Calculated properties

With HSE06, we obtain for an O vacancy in a stack of amorphous HfO2 between TiN(001) electrodes with 5.2 more O per nm² (4.2 Å from the electrode's outer plane at interface 1, in the amorphous HfO2, at a site bonded to 4 Hf, 8.6×10¹³ per cm²) (remark: one site in one model; includes a wider rearrangement of the stack; not checked against measurements) a defect formation energy for electrons exchanged with the electrode Fermi level, with respect to O₂ molecules of 3.28 eV, an E_scav of this O onto an interior N site of the electrode, that N pushed towards or into the interface (negative = favourable) of 3.94 eV and an energy cost of taking O from this site to the nearer interface (negative = energy gain) of 1.73 eV. With PBEsol, we obtain for interstitial H in a TiN(001)/a-ZrO₂/TiN(001) stack (1.8 Å from the outermost atomic plane of the electrode at interface 1, 8.6×10¹³ cm⁻²) (remark: one site in one model; not checked against measurements) a defect formation energy for electrons exchanged with the electrode Fermi level, with respect to H₂ molecules of -0.99 eV. With LAK, we obtain for interstitial F in a stack of amorphous HfO2 and amorphous SiO2 between TiN(001) electrodes with 1.7 more O per nm² (1.8 Å from the electrode's outer plane at interface 1 (with the amorphous HfO2), 8.6×10¹³ per cm²) (remark: one site in one model; includes a wider rearrangement of the stack; not checked against measurements) a defect formation energy for electrons exchanged with the electrode Fermi level, with respect to F₂ molecules of -3.64 eV. With LAK, we obtain for C on O's site in a stack of amorphous Al2O3 between Mo(110) electrodes with 6.2 more O per nm² (0.9 Å from the electrode's outer plane at interface 1, at a site bonded to 1 Al + 3 Mo, 8.9×10¹³ per cm²) (remark: one site in one model; the defect moves or rebonds away from this site; includes another atom's leaving its site; includes a wider rearrangement of the stack; not checked against measurements) a ΔE_f at the electrode Fermi energy (reference states: graphite, O₂ molecule) of 3.27 eV.